First-principles data

DFT-PBEsol run on rhombohedral Ga2Al5As5Sb2 [R3m] (remark: doubtful: the gap is so narrow that the bands may be inverted) finished: hole mass (harmonic mean over directions) = 0.162 m_e
DFT-PBE run on monoclinic HfSn2SiO8 [Pm] finished: hole mass (harmonic mean over directions) = 1.736 m_e
DFT-PBEsol run on monoclinic TaVO5 [Pm], pressure: 1.5 GPa finished: hole mass (harmonic mean over directions) = 1.936 m_e
DFT-r2SCAN run on trigonal CdZn2Te3 [P3m1] finished: hole mass (harmonic mean over directions) = 0.243 m_e